Within PBE0-D3(BJ)//ωB97X-D3(BJ), gaseous SH(OiPr) (name: hydrido(isopropoxo)sulfur) (remark: not checked against measurements) is found to have a vertical ionisation energy (VIE) of 9.18 eV, an adiabatic electron affinity Eea of 0.39 eV and a vertical photodetachment energy of the anion of 2.38 eV.

gaseous AlH2(nPr) (name: dihydrido(propyl)aluminium) was studied in ωB97M-V//ωB97X-D3(BJ), where its vertical ionisation energy (VIE) equals 9.74 eV and its adiabatic IE equals 8.71 eV.

Within B2GP-PLYP-D3(BJ)//ωB97X-D3(BJ), gaseous W(NtBu)2(NMe2)2 (name: bis(tert-butylimido)bis(dimethylamido)tungsten (BTBMW)) (remark: not checked against measurements; spin-contaminated) is found to have a vertical ionisation energy (VIE) of 7.13 eV.

Within PBE0-D3(BJ)//ωB97X-D3(BJ), gaseous Ru(C2H4)(CO)2 (name: dicarbonyl(ethylene)ruthenium) (remark: not checked against measurements) is found to have a vertical ionisation energy (VIE) of 8.21 eV, an adiabatic IE of 7.21 eV, a vertical electron affinity of 0.80 eV, an adiabatic electron affinity Eea of 1.56 eV and a vertical photodetachment energy of the anion of 2.78 eV.

Within ωB97M-V//ωB97X-D3(BJ), gaseous InHBr2 (name: dibromohydridoindium) (remark: not checked against measurements) is found to have a vertical ionisation energy (VIE) of 10.48 eV, an adiabatic IE of 9.85 eV, a vertical electron affinity of 0.46 eV, an adiabatic electron affinity Eea of 1.76 eV and a vertical photodetachment energy of the anion of 2.76 eV.

Within ωB97M-V//ωB97X-D3(BJ), gaseous SiH2 (name: silylene) is found to have a vertical ionisation energy (VIE) of 9.44 eV, an adiabatic IE of 9.05 eV and an adiabatic electron affinity Eea of 0.98 eV.

gaseous Se(OEt) (name: ethoxoselenium) was studied in PBE0-D3(BJ)//ωB97X-D3(BJ) (remark: not checked against measurements), where its vertical ionisation energy (VIE) equals 8.69 eV, its adiabatic IE equals 8.49 eV, its vertical electron affinity equals 1.50 eV, its adiabatic electron affinity Eea equals 1.76 eV and its vertical photodetachment energy of the anion equals 1.89 eV.

gaseous RhO(OH)2 (name: dihydroxooxorhodium) was studied in PBE0-D3(BJ)//ωB97X-D3(BJ) (remark: not checked against measurements), where its vertical ionisation energy (VIE) equals 10.07 eV and its vertical electron affinity equals 1.67 eV.

Within CCSD(T)//ωB97X-D3(BJ), gaseous Ni(NH2)2 (name: diamidonickel) (remark: not checked against measurements) is found to have a vertical ionisation energy (VIE) of 8.37 eV and a vertical electron affinity of 1.38 eV.

gaseous ZnH(SH) (name: hydrido(sulfanyl)zinc) was studied in PBE0-D3(BJ)//ωB97X-D3(BJ) (remark: not checked against measurements), where its vertical ionisation energy (VIE) equals 9.67 eV, its adiabatic IE equals 9.52 eV, its adiabatic electron affinity Eea equals 0.19 eV and its vertical photodetachment energy of the anion equals 1.07 eV.

gaseous SiH3I (name: iodosilane) was studied in CCSD(T)//ωB97X-D3(BJ), where its vertical ionisation energy (VIE) equals 9.77 eV and its adiabatic IE equals 9.49 eV.

Within ωB97M-V//ωB97X-D3(BJ), gaseous ScH (name: scandium monohydride) (remark: not checked against measurements; a ground state's spin is unsure; spin-contaminated; not a one-electron transition, so may not be a spectrum's first strong band) is found to have a vertical ionisation energy (VIE) of 6.21 eV.

Within B2GP-PLYP-D3(BJ)//ωB97X-D3(BJ), gaseous AlBr2 (name: aluminium dibromide) (remark: not checked against measurements) is found to have a vertical ionisation energy (VIE) of 8.47 eV, a vertical electron affinity of 1.85 eV, an adiabatic electron affinity Eea of 2.40 eV and a vertical photodetachment energy of the anion of 2.91 eV.

Within PBE0-D3(BJ)//ωB97X-D3(BJ), gaseous GaMe2(PH3) (name: dimethyl(phosphine)gallium) (remark: not checked against measurements) is found to have a vertical ionisation energy (VIE) of 6.10 eV, an adiabatic IE of 5.23 eV, a vertical electron affinity of 0.25 eV, an adiabatic electron affinity Eea of 0.70 eV and a vertical photodetachment energy of the anion of 1.19 eV.

Within B2GP-PLYP-D3(BJ)//ωB97X-D3(BJ), gaseous PCl2(SH) (name: dichloro(sulfanyl)phosphine) (remark: not checked against measurements) is found to have a vertical ionisation energy (VIE) of 9.77 eV, an adiabatic IE of 9.17 eV, an adiabatic electron affinity Eea of 1.43 eV and a vertical photodetachment energy of the anion of 3.29 eV.

gaseous TiHF3 (name: trifluorohydridotitanium) was studied in ωB97M-V//ωB97X-D3(BJ) (remark: not checked against measurements), where its vertical ionisation energy (VIE) equals 12.60 eV, its IE_ad (rearranged cation structure) equals 9.36 eV, its vertical electron affinity equals 0.91 eV, its adiabatic electron affinity Eea equals 1.69 eV and its vertical photodetachment energy of the anion equals 2.38 eV.

gaseous Bi(SiH3)2 (name: bis(silyl)bismuth) was studied in PBE0-D3(BJ)//ωB97X-D3(BJ) (remark: not checked against measurements), where its vertical ionisation energy (VIE) equals 7.71 eV, its adiabatic IE equals 7.50 eV, its vertical electron affinity equals 1.72 eV, its adiabatic electron affinity Eea equals 1.89 eV and its vertical photodetachment energy of the anion equals 2.01 eV.

Within PBE0-D3(BJ)//ωB97X-D3(BJ), gaseous Ru(CO)4(PH3) (name: tetracarbonyl(phosphine)ruthenium) (remark: not checked against measurements) is found to have a vertical ionisation energy (VIE) of 7.95 eV and an adiabatic IE of 7.06 eV.

gaseous CH2FO (name: fluoromethoxy radical) was studied in CCSD(T)//ωB97X-D3(BJ) (remark: not checked against measurements), where its vertical ionisation energy (VIE) equals 12.39 eV, its IE_ad (rearranged cation structure) equals 7.18 eV, its vertical electron affinity equals 2.19 eV and its vertical photodetachment energy of the anion equals 3.06 eV.

Within ωB97M-V//ωB97X-D3(BJ), gaseous AlEt (name: ethylaluminium) is found to have a vertical ionisation energy (VIE) of 7.53 eV and an adiabatic IE of 7.42 eV.

gaseous GaCl(OH)2 (name: chlorodihydroxogallium) was studied in CCSD(T)//ωB97X-D3(BJ) (remark: not checked against measurements), where its vertical ionisation energy (VIE) equals 12.08 eV, its adiabatic IE equals 11.16 eV, its adiabatic electron affinity Eea equals 1.02 eV and its vertical photodetachment energy of the anion equals 2.51 eV.

gaseous Rh(MeCp)(C2H4) (name: (ethylene)(methylcyclopentadienyl)rhodium) was studied in B2GP-PLYP-D3(BJ)//ωB97X-D3(BJ) (remark: not checked against measurements), where its vertical ionisation energy (VIE) equals 6.87 eV, its adiabatic IE equals 6.57 eV, its vertical electron affinity equals 0.56 eV, its adiabatic electron affinity Eea equals 0.84 eV and its vertical photodetachment energy of the anion equals 1.31 eV.

Within B2GP-PLYP-D3(BJ)//ωB97X-D3(BJ), gaseous CuH(vtms) (name: hydrido(vinyltrimethylsilane)copper) (remark: not checked against measurements; the double hybrid and the other functionals disagree) is found to have a vertical ionisation energy (VIE) of 9.19 eV.

gaseous MoMe(CO)3 (name: tricarbonyl(methyl)molybdenum) was studied in CCSD(T)//ωB97X-D3(BJ) (remark: not checked against measurements), where its vertical ionisation energy (VIE) equals 7.81 eV, its adiabatic IE equals 7.21 eV, its vertical electron affinity equals 2.60 eV, its adiabatic electron affinity Eea equals 3.02 eV and its vertical photodetachment energy of the anion equals 3.31 eV.

gaseous Ti(SH)2 (name: bis(sulfanyl)titanium) was studied in CCSD(T)//ωB97X-D3(BJ) (remark: not checked against measurements), where its vertical ionisation energy (VIE) equals 7.72 eV and its adiabatic IE equals 7.48 eV.

gaseous GaH(NH2) (name: amidohydridogallium) was studied in r2SCAN-D4//ωB97X-D3(BJ) (remark: not checked against measurements), where its vertical ionisation energy (VIE) equals 8.15 eV, its adiabatic IE equals 6.92 eV, its vertical electron affinity equals 0.67 eV, its adiabatic electron affinity Eea equals 1.11 eV and its vertical photodetachment energy of the anion equals 1.44 eV.

gaseous Si(NMe2)3 (name: tris(dimethylamido)silicon) was studied in ωB97M-V//ωB97X-D3(BJ) (remark: not checked against measurements), where its vertical ionisation energy (VIE) equals 6.04 eV, its adiabatic IE equals 4.78 eV, its vertical electron affinity equals 0.10 eV, its adiabatic electron affinity Eea equals 1.13 eV and its vertical photodetachment energy of the anion equals 1.87 eV.

gaseous ZnMe(SH) (name: methyl(sulfanyl)zinc) was studied in ωB97M-V//ωB97X-D3(BJ) (remark: not checked against measurements), where its vertical ionisation energy (VIE) equals 9.49 eV, its adiabatic IE equals 9.33 eV, its adiabatic electron affinity Eea equals 0.01 eV and its vertical photodetachment energy of the anion equals 0.90 eV.

Within PBE0-D3(BJ)//ωB97X-D3(BJ), gaseous LaCl3(NH3) (name: amminetrichlorolanthanum) (remark: not checked against measurements) is found to have a vertical ionisation energy (VIE) of 10.20 eV, an adiabatic IE of 9.58 eV, a vertical electron affinity of 0.48 eV, an adiabatic electron affinity Eea of 0.74 eV and a vertical photodetachment energy of the anion of 1.26 eV.

gaseous YCl3(SMe2) (name: trichloro(dimethyl sulfide)yttrium) was studied in r2SCAN-D4//ωB97X-D3(BJ) (remark: not checked against measurements), where its vertical ionisation energy (VIE) equals 9.82 eV, its adiabatic IE equals 9.02 eV and its electron affinity (adiabatic, anion in loosely held pieces) equals 1.45 eV.

gaseous TiH3Cl (name: chlorotrihydridotitanium) was studied in PBE0-D3(BJ)//ωB97X-D3(BJ) (remark: not checked against measurements), where its vertical ionisation energy (VIE) equals 11.25 eV, its IE_ad (rearranged cation structure) equals 7.66 eV, its vertical electron affinity equals 1.58 eV, its adiabatic electron affinity Eea equals 2.01 eV and its vertical photodetachment energy of the anion equals 2.27 eV.

gaseous GaMe(AsH3) (name: (arsine)(methyl)gallium) was studied in r2SCAN-D4//ωB97X-D3(BJ) (remark: not checked against measurements), where its vertical ionisation energy (VIE) equals 7.33 eV and its adiabatic IE equals 6.87 eV.